Calculated properties

(111) surface of aluminum, initially bare, with 10.9 chlorine atoms added per square nanometer, recoil ejection of Cl from the surface, kick along the outward normal to the Cl atom, which has 1 Cl-Al bond to the surface and is outermost, 0.83 nm² cell at 0 K, one trajectory after a recoil of 6.867 eV; r²SCAN molecular dynamics; magnetic moment within the Cl's atomic spheres (at 8.89 fs) 0.00 μB; magnetic moment within the Cl's atomic spheres (at 19.15 fs) 0.00 μB; magnetic moment within the Cl's atomic spheres (at 29.11 fs) 0.00 μB; magnetic moment within the Cl's atomic spheres (at 43.26 fs) 0.30 μB; magnetic moment within the Cl's atomic spheres (at 60.02 fs) 0.41 μB; magnetic moment within the Cl's atomic spheres (at 79.07 fs) 0.44 μB